DFT results

alpha-quartz SiO2 (P3221), C on Si's site next to interstitial Cu, charge +1, C2 symmetry, local vibrational mode: the 2nd highest of 4, in a phonon gap | RPBE at r2SCAN's lattice (remark: its lab check passed, but had no case like this; the structure may be metastable in r2SCAN) | harmonic wavenumber 927 cm-1
adatom of O on free-standing monolayer WS2 (2H) under 2% biaxial compression | rev-vdW-DF2 | most stable charge with Fermi level in mid gap 0.00 e
gas-phase dissociation InMe(OH2)⁺ → In(OH2)⁺ + CH3 | ωB97M-V//ωB97X-D3(BJ) (remark: not checked against measurements) | dissociation energy at 0 K 0.56 eV
Si(111), with one H on each top Si atom, after adsorbing 5.2 HCl per nm², 1.15 nm² cell | r2SCAN+rVV10 (remark: a rebuilt layer, which a real surface needn't reach; this method missed its lab check on level shifts) | shift of the vacuum level from the unmodified surface (against the potential deep in the slab) 0.63 eV
fcc Al(111) with a single Si adatom per supercell, 111 Å² surface cell | PBEsol + Boltzmann transport (remark: the same calculation in r2SCAN missed its lab check) | diffuseness 1 - p of electron scattering (share of drift momentum lost, 0 if specular) 0.621 | added resistivity times thickness per surface of a thick film 5.54 μΩ cm nm | diffuse-scattering cross-section per defect 14.5 Å² | rise in resistivity times thickness over the clean surface's, scaled to one defect per nm² 1.29 μΩ cm nm
an extra Na atom in amorphous Al3O3N, charge +1, Fermi level at mid-gap, mean over cells' lowest sites | HSE06 on r2SCAN geometries (remark: not checked against measurements; a learned potential made the glass; the glass settled further in some cells) | solution energy (against a free Na atom) -2.07 eV
wurtzite-type Al0.67Sc0.33N doped with calcium on 4.17% of the cation sites and oxygen on 4.17% of the anion sites, stress-free, one quasi-random Al30Sc16Ca2N46O2 cell | GGA-PBEsol (remark: the same calculation in r2SCAN+rVV10 missed its lab check) | optical permittivity perpendicular to c 5.41 | optical permittivity along c 5.71
amorphous Ga-Zn oxide (Ga:Zn = 2:1), Zn atom (bonded to 4 O; 3.64 Å from the defect) at an O vacancy (charge +2; the missing O was bonded to 3 Ga; nearest metals Ga at 2.4 Å, Ga at 2.5 Å, Ga at 2.6 Å, Ga at 2.8 Å and Zn at 3.0 Å) | HSE06 on r2SCAN geometries (remark: such values missed their lab check; a learned potential made the glass; includes a lasting rearrangement of the glass) | quadrupole coupling C_Q of ⁶⁷Zn 28.3 MHz